crystal, space group, system, method, remark, result, measured
SnGe2O6, Pbcn, -, r2SCAN, -, bulk modulus B_0 237 GPa, -
tantalum(IV) carbide (TaC), "P6_3/mmc, no. 194", -, r2SCAN+rVV10, -, density 14.52 g/cc; ΔE vs. competing phases 10 meV per atom; cohesive energy per atom 8.73 eV atom⁻¹; density of states at the Fermi level 0.24 per eV per atom, "TaC (B1, Fm-3m): cohesive energy 1635 kJ/mol; TaC (cubic, Fm-3m): density 14.5 g/cm³ (293 K)"
Ba3LaZr2Ti2N8, "Cm, no. 8", -, r2SCAN+rVV10, -, G-modulus 48 GPa; modulus of elasticity in tension 129 GPa, -
Lu4Hf3O12, "P-1, no. 2", -, "PBE0, of the electrons alone, at long wavelengths", -, optical birefringence 0.029; index of refraction (n) 1.978, -
Hf2ZrO6, Imma, -, r2SCAN, -, bulk modulus B_0 191 GPa, -
ScFe, Pm-3m, -, r2SCAN, -, net magnetization 0.7 μB per atom, -
InSbS3, Pnma, -, r2SCAN+rVV10, -, ΔH_f -0.6 eV atom⁻¹, -
(102) LiGeNbO5 surface, "Pnma, no. 62", "same facet, different termination", r2SCAN+rVV10, -, surface energy per unit area 1.2 J/m², -
Y4CoSc3W4O24, "P1, no. 1", -, r2SCAN+rVV10, -, calculated bandgap energy 1.7 eV, -
Sr2BiCoTi2O9, "P3c1, no. 158", -, the Bethe-Salpeter equation (on r2SCAN's bands), -, E_b^BSE (lowest singlet exciton) 1.210 eV; splitting between the lowest singlet and the first non-dark singlet 1089 meV; singlet–triplet exchange splitting of the lowest exciton 634.1 meV, -
Au2InGaTe4, I222, "temperature: 600, bands: hse06, carriers: electrons, doping: 19", "AMSET without the carriers' screening of phonons (r2SCAN's bands fitted to HSE06's, with spin-orbit coupling)", -, "AMSET-calculated electron mobility μ_e at 600 K 159 cm²/Vs; electron mobility μ_e at 600 K along the second-highest-mobility axis (AMSET) 179 cm²/Vs; relative contribution of polar optical phonons to electron scattering in the pure crystal at 600 K 98 %; 1/τ_POP (electrons, pure crystal, 600 K) 44.1 per ps; electron mobility at n = 10¹⁹ cm⁻³ and 600 K (AMSET) 118 cm²/Vs; σ (AMSET, n_e = 10¹⁹ cm⁻³, T = 600 K) 189 S/cm", -
glaserite-type K3NaMo2O8, "P-3m1, no. 164", gap: G0W0, G₀W₀@r2SCAN, -, "calculated E_g^dir (G0W0, no excitonic effects) 7.61 eV", -
Ba2MgCd3As4, P-4m2, -, HSE06+D3, -, net magnetization 0.0 μB per atom, -
Nb3Tc4Ga2, "I4/mmm, no. 139", -, PBEsol, -, average volume per atom 15 Å³ per atom, -
SrIr2O6, C2/m, (001) surface, r2SCAN, -, surface energy per unit area 0.8 J/m², -
(100) MgAgAs-type ScAuSn surface, -, -, r2SCAN, -, work function 3.9 eV, -
HfNb5Mo6, "P4/mmm, no. 123", -, r2SCAN, -, calculated bandgap energy 0.0 eV, -
Na3CaSi8, "P-3m1, no. 164", -, r2SCAN, -, G-modulus 26 GPa; modulus of elasticity in tension 67 GPa, -
CuBe2BS4, "Pnma, no. 62", -, a fit to the RPA's screening (on r2SCAN's bands), -, screening parameter 1.34 Å⁻¹, -
CoTiN2, I-42d, -, r2SCAN, -, ΔH_f -0.9 eV atom⁻¹, -
Ca6La6ScGa6Al6Hf6SbO48, P1, (-111) surface, r2SCAN, may be polar, surface energy per unit area 1.4 J/m², -
wolframite-type ferrous molybdate, -, -, r2SCAN+U, the magnetic order is undecided, net magnetization 0.7 μB per atom, -
TcRu, "Pmma, no. 51", -, r2SCAN, -, calculated bandgap energy 0.0 eV, -
Rb4Ge2Sb2OS7I2, "P1, no. 1", -, r2SCAN+rVV10, -, G-modulus 6 GPa; modulus of elasticity in tension 17 GPa, -
BaZr2Ti4O13, C2/m, -, r2SCANh, -, average volume per atom 14 Å³ per atom, -
Sc8CAs6, "Fm-3m, no. 225", -, "a learned potential, quasi-harmonic to first order, on a structure that the potential relaxed and DFT didn't", -, "average linear thermal expansion coefficient at 300 K (machine-learning potential) 9.4 ×10⁻⁶ K⁻¹; linear thermal expansivity α averaged over 300–1000 K with a machine-learned force field 10.1 ×10⁻⁶ K⁻¹; average Grüneisen parameter at 300 K from a machine-learning potential 1.32; (∂P/∂T)_V at 300 K from a machine-learned interatomic potential 2.40 MPa/K; axial thermal expansivity along a at T = 300 K using a machine-learned force field 9.4 ×10⁻⁶ K⁻¹; α_b (300 K, MLIP) 9.4 ×10⁻⁶ K⁻¹", -
LaRh2B2, "Fddd, no. 70", spin-orbit: if heavy, r2SCAN with the coupling to phonons, -, "r2SCAN electronic specific heat coefficient γ, including any spin-orbit correction 6.64 mJ/(mol K²)", -
BaZn3GeN4, "Cm, no. 8", -, r2SCAN, -, net magnetization 0.0 μB per atom, -
VW6O12, "R3, no. 146", "temperature: 300, grain: 50", r2SCAN, -, "Γ_4ph/Γ_total of heat-carrying phonons at 300 K (r2SCAN, BTE) 1.8 %; mean free path above which phonons carry half of the heat at 300 K (Boltzmann transport, r²SCAN) 170.7 nm; proportion of κ_lat remaining with grain-boundary scattering in 50 nm grains at 300 K (r²SCAN meta-GGA) 25 %", -
SiB2O5, "P2_1, no. 4", -, HSE06, -, calculated bandgap energy 8.2 eV, -
Na4Zn3V3O12Cl, R3c, -, "r2SCAN, static, by perturbation theory", -, maximum static SHG coefficient for parallel polarizations 4.44 pm/V; powder average of the second-order non-linear coefficient d at zero frequency 2.42 pm/V, -
ZnCo2Se4, "P3m1, no. 156", -, HSE06, -, calculated bandgap energy 0.0 eV, -